Q: What does WC give for lead replacing silver (PbAg) in AgCuK2Te2 in #187 (1 out of 4) (remark: doubtful: the moment doesn't fit the electron count, so bands are partly filled on this k-mesh)?
A: The total spin moment per cell is 0.555 μB and the largest local magnetic moment (spin contribution) is 0.085 μB.

Task: estimate the optB86b-vdW result for aluminum replacing silicon (AlSi) in CuInO4Si in #74 (1 out of 6).
Answer: total spin moment per cell 0.932 μB and largest local magnetic moment (spin contribution) 0.202 μB

Task: estimate the DFT-PBEsol result for bismuth replacing selenium (BiSe) in zinc blende magnesium selenide in #216 (1 out of 27).
Answer: total spin moment per cell 1 μB and largest local magnetic moment (spin contribution) 0.305 μB

Task: estimate the DFT-PBEsol result for hydrogen replacing oxygen (HO) in IrO6Sr4 in #167 (1 out of 24).
Answer: total spin moment per cell 3 μB and largest local magnetic moment (spin contribution) 0.425 μB

Task: estimate the r²SCAN+D3(BJ) result for vanadium replacing tin in HfSe8SnZr2 in #164 (1 out of 4) (remark: doubtful: the moment doesn't fit the electron count, so bands are partly filled on this k-mesh).
Answer: total spin moment per cell 1.222 μB and largest local magnetic moment (spin contribution) 1.445 μB

Task: estimate the DFT-PBEsol result for lead replacing niobium (PbNb) in barium metaniobate in #55 (25% Pb substitution) (remark: doubtful: the moment doesn't fit the electron count, so bands are partly filled on this k-mesh).
Answer: total spin moment per cell 0.591 μB and largest local magnetic moment (spin contribution) 0.153 μB

Q: What does HSE06+D3(BJ) give for Al substituting for Zn in Mg2SnZnO4 in Pmm2 (1 in 4) (remark: doubtful)?
A: The total spin moment per cell is 0.000 μB and the largest local magnetic moment (spin contribution) is 0.000 μB.

Task: estimate the r²SCAN+rVV10 result for Cd substituting for In in InCuFe2Se4 in I-42m (1 in 4) (remark: doubtful).
Answer: total spin moment per cell 0.002 μB and largest local magnetic moment (spin contribution) 3.359 μB

Task: estimate the DFT-PBEsol result for a neutral vacant chlorine site (VCl) in Bi2Cl2MgMnS4 in #12 (calculated in a cell of 30 atoms) (remark: not the ground state).
Answer: total spin moment per cell 14.05 μB and largest local magnetic moment (spin contribution) 4.136 μB

Task: estimate the r²SCAN+D4 result for Sb substituting for S in In2S3 in R-3c (1 in 24).
Answer: total spin moment per cell 1 μB and largest local magnetic moment (spin contribution) 0.317 μB

Q: What does SCAN give for Mo substituting for Sn in L12 Pd3Sn in Pm-3m (1 in 8) (remark: doubtful: the moment doesn't fit the electron count, so bands are partly filled on this k-mesh)?
A: The total spin moment per cell is 1.483 μB and the largest local magnetic moment (spin contribution) is 1.192 μB.

Task: estimate the DFT (LDA) result for potassium replacing calcium (KCa) in titanite-type CaGe2O5 in #15 (1 out of 4).
Answer: total spin moment per cell 1 μB and largest local magnetic moment (spin contribution) 0.705 μB

Task: estimate the DFT-r2SCAN result for Mn substituting for Sb in chalcostibite CuSbS2 in Pnma (1 in 8).
Answer: total spin moment per cell 4 μB and largest local magnetic moment (spin contribution) 4.200 μB

Task: estimate the r²SCAN+rVV10 result for lutetium replacing strontium (LuSr) in scheelite strontium tungstate in #88 (25% Lu substitution).
Answer: total spin moment per cell 1 μB

Task: estimate the DFT-HSE06 result for ruthenium replacing yttrium (RuY) in rock salt yttrium mononitride in #225 (6.25% Ru substitution).
Answer: total spin moment per cell 1 μB and largest local magnetic moment (spin contribution) 0.795 μB

Q: What does DFT-PBEsol give for bromine replacing iodine (BrI) (site 1 of 2) in I12RuY7 in #148 (1 out of 24) (remark: doubtful: two programs disagree under PBEsol)?
A: The total spin moment per cell is 1.587 μB.

Task: estimate the rev-vdW-DF2+SOC result for nickel replacing silver (NiAg) in AgCNO in #11 (1 out of 8).
Answer: total spin moment per cell 0.997 μB, largest local magnetic moment (spin contribution) 0.822 μB and largest magnitude of the atomic orbital moment μL 0.101 μB

Q: What does DFT-r2SCAN give for a neutral vacant rubidium site (VRb) in Mg2NaP2Rb in #99 (calculated in a cell of 24 atoms)?
A: The total spin moment per cell is 0.998 μB and the largest local magnetic moment (spin contribution) is 0.120 μB.

Task: estimate the DFT-r2SCAN result for a neutral vacant gallium site (VGa) (site 1 of 5) in AlGa7P8 in #6 (calculated in a cell of 32 atoms) (remark: doubtful: the moment doesn't fit the electron count, so bands are partly filled on this k-mesh).
Answer: total spin moment per cell 2.852 μB and largest local magnetic moment (spin contribution) 0.379 μB

Q: What does TPSS give for tellurium replacing arsenic (TeAs) (site 2 of 4) in Al3As4B3Sb2 in #156 (1 out of 12) (remark: doubtful)?
A: The total spin moment per cell is 0.117 μB and the largest local magnetic moment (spin contribution) is 0.018 μB.

Task: estimate the CAM-B3LYP result for indium replacing hafnium (InHf) in CaHf2O6Sr in #44 (1 out of 6).
Answer: total spin moment per cell 1 μB

Q: What does DFT-r2SCAN give for a neutral vacant cobalt site (VCo) (site 3 of 4) in Co8MoNb2Ta in #8 (calculated in a cell of 36 atoms) (remark: doubtful: two programs disagree under PBEsol)?
A: The total spin moment per cell is 41.25 μB.

Task: estimate the SOGGA result for Pt substituting for Ge in GeS2 in I-42d (1 in 10).
Answer: total spin moment per cell 1.999 μB and largest local magnetic moment (spin contribution) 0.573 μB

Task: estimate the r²SCAN+rVV10 result for bismuth replacing tellurium (BiTe) (site 4 of 6) in BeHg2Te3 in #156 (1 out of 24) (remark: doubtful: the moment doesn't fit the electron count, so bands are partly filled on this k-mesh).
Answer: total spin moment per cell 0.556 μB and largest local magnetic moment (spin contribution) 0.079 μB

Q: What does DFT-r2SCAN give for hydrogen replacing oxygen (HO) (site 1 of 2) in BBaNaO3 in #12 (1 out of 24)?
A: The total spin moment per cell is 1 μB and the largest local magnetic moment (spin contribution) is 0.080 μB.

Task: estimate the r²SCAN+rVV10 result for phosphorus replacing sulfur (PS) (4-fold site) in Bi2Br2MgMnS4 in #12 (1 out of 12) (remark: not the ground state).
Answer: total spin moment per cell 14 μB and largest local magnetic moment (spin contribution) 4.441 μB

Task: estimate the rVV10 result for C substituting for N in SbN2F5 in Immm (1 in 8).
Answer: total spin moment per cell 1 μB

Task: estimate the mTASK result for a neutral vacant bromine site (VBr) in AuBa2BrO2 in #166 (calculated in a cell of 24 atoms).
Answer: total spin moment per cell 0.997 μB and largest local magnetic moment (spin contribution) 0.011 μB

Task: estimate the BEEF-vdW result for iodine replacing selenium (ISe) (next to 3 Hf) in Hf2S4Se2Zr in #156 (1 out of 8) (remark: doubtful).
Answer: total spin moment per cell 0.245 μB and largest local magnetic moment (spin contribution) 0.036 μB

Q: What does mTASK give for Mg substituting for Li in LiO in C2/m (1 in 24)?
A: The total spin moment per cell is 1 μB and the largest local magnetic moment (spin contribution) is 0.481 μB.

Task: estimate the N12 result for a neutral vacant aluminum site (VAl) (next to 4 P) in Al2In5N2P5 in #44 (calculated in a cell of 28 atoms) (remark: doubtful).
Answer: total spin moment per cell 0.029 μB and largest local magnetic moment (spin contribution) 0.003 μB

Q: What does AM05 give for neutral gallium on the selenium site (GaSe) (site 4 of 7) in a sheet of Ga2In6Se7Te (calculated in a cell of 32 atoms) (remark: doubtful)?
A: The total spin moment per cell is 0.332 μB and the largest local magnetic moment (spin contribution) is 0.089 μB.